Simulation summary

Task: estimate the ωB97M-V//ωB97X-D3(BJ) result for gaseous V(OH)2 (name: dihydroxovanadium).
Answer: V 3d contribution to the orbital from which the electron is removed in vertical ionisation 56 %, V 4s contribution to the orbital from which the electron is removed in vertical ionisation 39 % and r_rms (ionized orbital, vertical ionization) 1.4 Å